Computed values

Crystal & Symmetry & System & Method & Length of lattice vector a [angstrom] & Unit-cell edge length b [angstrom] & c-axis lattice parameter [angstrom] & ρ [g/cc] & Mean nearest-neighbour (NN) spacing [angstrom] & Shortest La–X distance (X in the first shell) [angstrom] \\
\hline
Ba2LaTaO6 & C2/m, monoclinic & -0.5% strain applied along the [100] axis & r2SCAN & 10.48 & 6.099 & 6.163 & 7.098 & 2.182 & 2.383 \\